Ir<sub>2</sub>SnSb<sub>4</sub>Te in Pnnm, temperature: 900 by a constant relaxation time in r2SCAN with spin-orbit coupling => thermopower of the undoped material at 900 K 174 μV K⁻¹
Ag2AuGe2Si3P6 in I-42m, temperature: 900, bands: hse06 by Boltzmann transport at a constant relaxation time (r2SCAN's bands fitted to HSE06's, with spin-orbit coupling) => thermopower of the undoped material at 900 K -124 μV K⁻¹
CdAs<sub>2</sub> in I4<sub>1</sub>22, temperature: 900, bands: hse06 by Boltzmann transport at a constant relaxation time (r2SCAN's bands fitted to HSE06's, with spin-orbit coupling) => thermopower of the undoped material at 900 K -303 μV K⁻¹
Sr<sub>3</sub>SnI<sub>2</sub> in C2/m, temperature: 900, bands: hse06 by Boltzmann transport at a constant relaxation time (r2SCAN's bands fitted to HSE06's, with spin-orbit coupling) => thermopower of the undoped material at 900 K -303 μV K⁻¹
TlBiS<sub>4</sub> in Pcca, temperature: 900, bands: hse06 by Boltzmann transport at a constant relaxation time (r2SCAN's bands fitted to HSE06's, with spin-orbit coupling) => thermopower of the undoped material at 900 K 59 μV K⁻¹
Sr<sub>7</sub>Sn<sub>2</sub>Bi<sub>2</sub> in R-3m, temperature: 900, bands: hse06 by Boltzmann transport at a constant relaxation time (r2SCAN's bands fitted to HSE06's, with spin-orbit coupling) => thermopower of the undoped material at 900 K -400 μV K⁻¹